Calculated properties

An O atom (bonded to 1 In, 1 Ga and 1 Zn; 3.07 Å from the defect) at an O vacancy (charge +2; the missing O was bonded to 1 In and 2 Ga; nearest metals Ga at 2.3 Å, In at 2.5 Å, Ga at 2.6 Å, In at 3.1 Å and In at 3.6 Å) in amorphous In-Ga-Zn oxide (In:Ga:Zn = 2:1:1) was studied in HSE06 on r²SCAN geometries (remark: such values missed their lab check; a learned potential made the glass), where its ¹⁷O QCC (C_Q) equals 5.58 MHz.
Within r²SCAN+rVV10, AlN in the flat-layer P6_3/mmc-type hexagonal structure (planarity imposed), 25% of cation sites occupied by Gd (zero external stress, random alloy modelled by one Al36Gd12N48 SQS) (remark: not checked against measurements) is found to have a cell length a of 3.460 Å and a lattice parameter c of 4.544 Å.
I⁻ formation via the gas-phase ion-pair process OsI + e → I⁻ + Os⁺ + e was studied in ωB97M-V//ωB97X-D3(BJ) (remark: not checked against measurements; includes a large, rough spin-orbit shift), where its 0 K thermochemical limit for the reaction equals 7.94 eV.
An O atom (bonded to 1 In and 2 Ga at 1.87 to 2.10 Å) in amorphous ternary oxide containing indium and gallium in a mole ratio of 1 to 2 (non-defective cell, melt-quench realization 2) was studied in r2SCAN (remark: such values missed their lab check; a learned potential made the glass), where its ¹⁷O QCC (C_Q) equals 5.14 MHz and its quadrupolar asymmetry parameter η_Q equals 0.44.